- the reaction MoH2Cp2* + H* → MoH2(Cp)* + CpH* on Mo(321) precovered with 10.8 H per nm², 1.67 nm² cell: harmonic transition-state theory on RPBE//rev-vdW-DF2 (remark: an adsorbate's ring lies on the surface, and has nearly left its metal; a lower path, on which other bonds change too, may exist; only an estimate, as no saddle converged; may be too fast, as any rise to the separated fragments isn't counted) base-10 logarithm of the per-site forward rate constant in s⁻¹ at 200 °C and unit coverages -4.0, base-10 logarithm of the per-site forward rate constant in s⁻¹ at 300 °C and unit coverages -0.9, base-10 logarithm of the per-site forward rate constant in s⁻¹ at 400 °C and unit coverages 1.3
- CH2C(ads) → CHC(ads) + H(ads) on RuAl(110) with mixed Al/Ru termination: harmonic transition-state theory on RPBE//rev-vdW-DF2 base-10 logarithm of the forward reaction rate constant in s⁻¹ at 200 °C 6.4, base-10 logarithm of the forward reaction rate constant in s⁻¹ at 300 °C 7.6, base-10 logarithm of the forward reaction rate constant in s⁻¹ at 400 °C 8.5, log10 of the reverse rate coefficient in s⁻¹ per surface site at 300 °C, for unit coverages of the reacting species 8.1
- the reaction ZrI* + H* → Zr* + HI* on Al-terminated D023-ZrAl3(110): harmonic transition-state theory on RPBE//rev-vdW-DF2 (remark: no saddle was found on the path) base-10 logarithm of the per-site forward rate constant in s⁻¹ at 200 °C and unit coverages -12.9, base-10 logarithm of the per-site forward rate constant in s⁻¹ at 300 °C and unit coverages -8.1, base-10 logarithm of the per-site forward rate constant in s⁻¹ at 400 °C and unit coverages -4.7, log10 of the reverse rate coefficient in s⁻¹ per surface site at 300 °C, for unit coverages of the reacting species 13.0
- BH3(ads) → BH2(ads) + H(ads) on Ru(10-15) at a B precoverage of 11.8 nm⁻², A = 1.35 nm²: harmonic transition-state theory on optB88-vdW//rev-vdW-DF2 (remark: the same calculation in rev-vdW-DF2 missed its lab check on clean surfaces' barriers) base-10 logarithm of the forward reaction rate constant in s⁻¹ at 200 °C 11.9, base-10 logarithm of the forward reaction rate constant in s⁻¹ at 300 °C 12.2, base-10 logarithm of the forward reaction rate constant in s⁻¹ at 400 °C 12.4, log10 of the reverse rate coefficient in s⁻¹ per surface site at 300 °C, for unit coverages of the reacting species 9.9, log10 of the reaction probability per gas-surface collision at 300 °C 0.0
- *IrH(PF3)4 → *Ir(PF3)4 + *H on NH*-precovered Ir(111), 5.6 NH* nm⁻², A = 1.61 nm²: harmonic transition-state theory on rev-vdW-DF2 (remark: this method missed its lab check on clean surfaces' barriers; the layer has a lower arrangement that the search missed; the search may have missed a lower arrangement of the layer; may be too fast, as any rise to the separated fragments isn't counted) base-10 logarithm of the forward reaction rate constant in s⁻¹ at 200 °C 8.2, base-10 logarithm of the forward reaction rate constant in s⁻¹ at 300 °C 9.0, base-10 logarithm of the forward reaction rate constant in s⁻¹ at 400 °C 9.6, log10 of the reactive sticking coefficient at 300 °C, neglecting site blocking by the layer -2.6
- the reaction Rh(CH2CHCHCH2)(Cp)* → Rh(CH2CHCCH2)(Cp)* + H* on Rh(111) precovered with 5.7 NH per nm², 1.57 nm² cell: harmonic transition-state theory on optB88-vdW//rev-vdW-DF2 (remark: the same calculation in rev-vdW-DF2 missed its lab check on clean surfaces' barriers; an adsorbate's ring lies on the surface, and has nearly left its metal; an adsorbed state may be short-lived; may be too fast, as any rise to the separated fragments isn't counted) base-10 logarithm of the forward reaction rate constant in s⁻¹ at 200 °C -0.5, base-10 logarithm of the forward reaction rate constant in s⁻¹ at 300 °C 1.9, base-10 logarithm of the forward reaction rate constant in s⁻¹ at 400 °C 3.5
- *MoBr4 + *H → *MoBr3 + *HBr on MoSi2(10-11) (hexagonal, Si-terminated): harmonic transition-state theory on optB88-vdW//rev-vdW-DF2 (remark: the same calculation in rev-vdW-DF2 missed its lab check on barriers; the surface itself rearranges; only an estimate, as no saddle converged; further bonds break past the saddle) base-10 logarithm of the per-site forward rate constant in s⁻¹ at 200 °C and unit coverages -2.8, base-10 logarithm of the per-site forward rate constant in s⁻¹ at 300 °C and unit coverages 0.2, base-10 logarithm of the per-site forward rate constant in s⁻¹ at 400 °C and unit coverages 2.4, log10 of the reverse rate coefficient in s⁻¹ per surface site at 300 °C, for unit coverages of the reacting species 7.2
- surface reaction Ni(CH2CHCH2)2* + H* → Ni(CH2CHCH2)* + CH3CHCH2* on the Al-terminated Ni2Al3(10-11) surface: harmonic transition-state theory on rev-vdW-DF2 (remark: this method missed its lab check on barriers; a lower path, on which other bonds change too, may exist; an earlier saddle may be higher) base-10 logarithm of the per-site forward rate constant in s⁻¹ at 200 °C and unit coverages -1.1, base-10 logarithm of the per-site forward rate constant in s⁻¹ at 300 °C and unit coverages 1.3, base-10 logarithm of the per-site forward rate constant in s⁻¹ at 400 °C and unit coverages 3.0, log10 of the reverse rate coefficient in s⁻¹ per surface site at 300 °C, for unit coverages of the reacting species -4.5
- reaction CoCp(CO)2* → CoCp(CO)* + CO* on Co/Si-terminated CoSi(100) precovered with 6.4 Cl per nm², A = 1.56 nm²: harmonic transition-state theory on RPBE//rev-vdW-DF2 (remark: the surface itself rearranges; the layer rearranges into a higher form than its reference, and a lower one may exist; the barrier may be too high, as the path starts above the reactants' lowest state; may be too fast, as any rise to the separated fragments isn't counted; the reactant is unbound in this method, so this means little) base-10 logarithm of the forward reaction rate constant in s⁻¹ at 200 °C 0.0, base-10 logarithm of the forward reaction rate constant in s⁻¹ at 300 °C 2.3, base-10 logarithm of the forward reaction rate constant in s⁻¹ at 400 °C 3.9
- reaction SiH4(a) + Cl(a) → SiH3(a) + HCl(a) on Si-terminated (112) tetragonal WSi2 precovered to 8.0 Cl per nm², A = 1.24 nm²: harmonic transition-state theory on RPBE//rev-vdW-DF2 (remark: the surface itself rearranges; the layer rearranges into a lower form than its reference; the layer has a lower arrangement that the search missed; the barrier may be too high, as the path starts above the reactants' lowest state; the layer rearranges into a higher form than its reference, and a lower one may exist; may include a further rebuilding of the surface) base-10 logarithm of the per-site forward rate constant in s⁻¹ at 200 °C and unit coverages -17.3, base-10 logarithm of the per-site forward rate constant in s⁻¹ at 300 °C and unit coverages -12.3, base-10 logarithm of the per-site forward rate constant in s⁻¹ at 400 °C and unit coverages -8.8
- reaction Al(C2H5)3* → Al(C2H5)2* + C2H5* on Al-terminated θ-CuAl2(001) precovered with 2.2 Me-amd per nm², 1.83 nm² cell, Me-amd: N,N'-dimethylacetamidinate: harmonic transition-state theory on RPBE//rev-vdW-DF2 (remark: the surface itself rearranges; the layer has a lower arrangement that the search missed; the barrier may be too high, as the path starts above the reactants' lowest state; the saddle has no imaginary mode on a rigid slab; the layer rearranges into a higher form than its reference, and a lower one may exist; may be too fast, as any rise to the separated fragments isn't counted; the reactant is unbound in this method, so this means little) base-10 logarithm of the forward reaction rate constant in s⁻¹ at 200 °C -1.6, base-10 logarithm of the forward reaction rate constant in s⁻¹ at 300 °C 0.5, base-10 logarithm of the forward reaction rate constant in s⁻¹ at 400 °C 2.1
- reaction Ni(CH2CHCH2)(Cp)* → Ni(Cp)* + CH2CHCH2* on Al/Ni-terminated NiAl(110) precovered with 10.7 H per nm², A = 0.94 nm²: harmonic transition-state theory on optB88-vdW//rev-vdW-DF2 (remark: the same calculation in rev-vdW-DF2 missed its lab check on clean surfaces' barriers; DFT didn't follow the whole path; may be too fast, as any rise to the separated fragments isn't counted) base-10 logarithm of the forward reaction rate constant in s⁻¹ at 200 °C 4.0, base-10 logarithm of the forward reaction rate constant in s⁻¹ at 300 °C 5.4, base-10 logarithm of the forward reaction rate constant in s⁻¹ at 400 °C 6.5, log10 of the reactive sticking coefficient at 300 °C, neglecting site blocking by the layer -5.9
- the reaction RuO4* → RuO3* + O* on Ru/Si-terminated CsCl-type RuSi(110) precovered with 14.4 Si per nm², 0.97 nm² cell: harmonic transition-state theory on rev-vdW-DF2 (remark: this method missed its lab check on clean surfaces' barriers; the surface itself rearranges; the layer rearranges into a higher form than its reference, and a lower one may exist; it may split as it lands; the barrier may be far too high, as the top wasn't joined to the reactant; no saddle, as the path falls straight to the products; may be too fast, as any rise to the separated fragments isn't counted; further bonds break past the saddle) base-10 logarithm of the forward reaction rate constant in s⁻¹ at 200 °C 6.7, base-10 logarithm of the forward reaction rate constant in s⁻¹ at 300 °C 7.8, base-10 logarithm of the forward reaction rate constant in s⁻¹ at 400 °C 8.5
- reaction Sc(acac)3* → Sc(CH3C(O)CHC(CH2)O)(acac)2* + H* on Al/Sc-terminated Al3Sc(111) precovered with 2.5 CH3CH(CH2)CH3 per nm², 2.03 nm² cell, acac: acetylacetonate: harmonic transition-state theory on rev-vdW-DF2 (remark: this method missed its lab check on clean surfaces' barriers; may be too fast, as any rise to the separated fragments isn't counted) base-10 logarithm of the forward reaction rate constant in s⁻¹ at 200 °C 3.3, base-10 logarithm of the forward reaction rate constant in s⁻¹ at 300 °C 5.1, base-10 logarithm of the forward reaction rate constant in s⁻¹ at 400 °C 6.3, log10 of the reactive sticking coefficient at 300 °C, neglecting site blocking by the layer 0.0
- reaction Cu(vtms)* → Cu* + vtms* on Al/Cu-terminated η2-CuAl(001) (axes b < c < a), vtms: vinyltrimethylsilane, SiC5H12: harmonic transition-state theory on optB88-vdW//rev-vdW-DF2 (remark: the same calculation in rev-vdW-DF2 missed its lab check on barriers; DFT didn't follow the whole path) base-10 logarithm of the forward reaction rate constant in s⁻¹ at 200 °C 8.5, base-10 logarithm of the forward reaction rate constant in s⁻¹ at 300 °C 9.1, base-10 logarithm of the forward reaction rate constant in s⁻¹ at 400 °C 9.6, log10 of the reverse rate coefficient in s⁻¹ per surface site at 300 °C, for unit coverages of the reacting species 6.9
- reaction Al(CH3)2Cl* → Al(CH3)Cl* + CH3* on Al-terminated γ-TiAl(110) precovered with 17.5 Al per nm², A = 1.37 nm²: harmonic transition-state theory on r2SCAN+rVV10//rev-vdW-DF2 (remark: the same calculation in rev-vdW-DF2 missed its lab check on clean surfaces' barriers; an adsorbed state may be short-lived; the barrier may be too high, as the path starts above the reactants' lowest state; the slab's lower magnetic state isn't used; may be too fast, as any rise to the separated fragments isn't counted) base-10 logarithm of the forward reaction rate constant in s⁻¹ at 200 °C 6.5, base-10 logarithm of the forward reaction rate constant in s⁻¹ at 300 °C 7.4, base-10 logarithm of the forward reaction rate constant in s⁻¹ at 400 °C 8.1